harmonic transition-state theory on optB88-vdW//rev-vdW-DF2 gives the reaction CH3CH2OH* → CH3CH2O* + H* on Mo(110) precovered with 2.9 (CH3)3CN per nm² (1.75 nm² cell) (remark: the same calculation in rev-vdW-DF2 missed its lab check on clean surfaces' barriers; any barrier to entering the layer is left out) a log10 γ (reaction probability per gas-phase collision with the surface, no blocking by the layer, 300 °C) of -1.1.
harmonic transition-state theory on optB88-vdW//rev-vdW-DF2 predicts that *HCOOH → *COOH + *H on CH2CHCH2*-precovered Ru(0001), 2.9 CH2CHCH2* nm⁻² (cell cross-section 1.02 nm^2) (remark: the same calculation in rev-vdW-DF2 missed its lab check on clean surfaces' barriers; any barrier to entering the layer is left out) has a log10 γ (reaction probability per gas-phase collision with the surface, no blocking by the layer, 300 °C) of -1.1.